Ga2SiS (I-42d) (at 600 K) was studied in r2SCAN, where its median free path (heat carriers) equals 81 nm, its median speed (heat carriers) equals 3.0 km/s and its median lifetime (heat carriers) equals 27 ps.
orthorhombic TaNi3 was studied in r2SCAN, where its rms displacement along one axis at 298 K (Ta) equals 0.059 Å and its rms displacement along one axis at 298 K (Ni) equals 0.066 Å.
Holes in CdZnSe2 (R3m) was studied in HSE06 with spin–orbit coupling, where its highest power factor over relaxation time (with a coefficient of at least 100 microvolt per K, 300 K) equals 5.3 ×10¹⁰ W/(m K² s).
BaGeSe3 (Cmce) (at 300 K) was studied in r2SCAN+rVV10, where its lattice thermal conductivity equals 0.65 W/(m K), its isotopically pure lattice thermal conductivity equals 0.66 W/(m K), its lattice thermal conductivity in 100 nm grains equals 0.54 W/(m K), its lattice thermal diffusivity equals 0.48 mm²/s, its isochoric heat capacity equals 1.37 MJ/(m³ K) and its heat capacity weighted anharmonic linewidth percent of frequency equals 4.3.